Computed values

TiAg2In intermetallic [F-43m]
functional: PBEsol
bulk modulus: 114 GPa

K2BaCdBiSb [I212121]
functional: SevenNet-l3i5 (machine-learned potential)
bulk modulus: 13 GPa

CdCo3O4 [P-4m2]
functional: PET-OMat-S (machine-learned potential)
remark: not the ground state
bulk modulus: 116 GPa

Ti2AlSi [P4/mmm]
functional: MACE-MPA-0 (machine-learned potential)
bulk modulus: 139 GPa

Hg2Cd3 [C2/m]
functional: r²SCAN
remark: doubtful: it relaxed to a cell whose proportions differ from the given one's by over 8%
bulk modulus: 47 GPa

In3Ga4Sb7 (indium gallium antimonide) [R3m]
functional: PET-OMat-S+D3(BJ) (machine-learned potential)
bulk modulus: 43 GPa

FePdNi intermetallic [I4mm]
functional: EAM (force field)
bulk modulus: 149 GPa

ordered CoSn0.25Ge1.75 [P-43m]
functional: PBEsol
bulk modulus: 135 GPa